compound; symmetry; system; method; remark; result; experiment
HfZr2CN2; Imm2; -; PET-OMAD-S (machine-learned potential); without LO-TO splitting; ω_max(Γ) 606 1/cm; -
Si₂SnGe; P2₁/m, No. 11; -; PBE; doubtful: it includes the strain energy of another functional's geometry; formation energy from the elements 0.1 eV/atom; -
WMo₂VS₈; Pmm2, No. 25; point defect As_S (next to 1 Mo and 2 W), 6.25% As doping; vdW-DF-C09; doubtful; density of electronic states g(E) within roughly 0.4 eV on either side of the Fermi level 0.368 states/eV per atom; -
TiBr₃Cl; P2, No. 3; -; HSE06; -; computed band-gap energy 2.8 eV; -
SrGa₂Al₂; C2/m, No. 12; (0 1 0) slab, film 6.6 angstroms in thickness; PBE; doubtful; density of electronic states g(E) within roughly 0.2 eV on either side of the Fermi level 0.551 states/eV per atom; -
Te-I; -; (0001) slab, film 11.9 angstroms in thickness; PBE; doubtful; "average nearest-neighbour interatomic distance 3.104 Å; shortest interatomic distance 3.104 Å"; -
WSnS₄; Imma, No. 74; -; r2SCAN+D3(BJ); -; formation energy from the elements -0.6 eV/atom; -
NaCrSe2; R-3m; (11-20) surface, 3.7 Å film; PBEsol; -; "average nearest-neighbour interatomic distance 2.519 Å; distance between the top and bottom atomic planes of the slab 2.157 Å; shortest interatomic distance 2.391 Å"; -
RbAuI3; C2/m; (100) surface, 5.9 Å film; MACE-MPA-0 (machine-learned potential); -; surface energy per unit area 0.1 J m⁻²; -
Pt₃Au; C2/c, No. 15; -; EAM (force field); -; average volume per atom 16 Å^3/atom; -
4H-SnS₂; -; 2D sheet, 2 ML; PBE+D3(BJ); -; "average nearest-neighbour interatomic distance 2.583 Å; z_max − z_min of the atomic positions 8.828 Å; average spacing between adjacent layers 5.863 Å"; -
SnGe₂Se₂Te; P3m1, No. 156; (112̄0) slab, film 8.3 angstroms in thickness; PBEsol; -; electron affinity χ 4.1 eV; -
Si₃CSn₂; P3m1, No. 156; point defect Siᵢ⁰, 24-atom cell, chemical potentials of the pure elements; LDA; doubtful: it includes the strain energy of another functional's geometry; formation energy 2.9 eV; -
rhombohedral MoS₂; -; point defect Mo_S⁰ (site 2 of 2), (0001) biaxial strain ε = -1%, 36-atom cell, Mo-rich limit; rev-vdW-DF2; -; formation energy 3.2 eV; -
wurtzite BP; P63mc; -; HSEsol; -; "computed widest DOS gap near the Fermi level EF 1.595 eV; computed energy of the lowest unoccupied state relative to the highest occupied state 1.595 eV"; BP (zinc blende, F-43m): band gap 2.0 eV
hexagonal LiO; P6₃/mmc, No. 194; (112̄0) slab, film 6.3 angstroms in thickness; HSE06@PBE; -; valence band maximum below the vacuum level 5.7 eV; -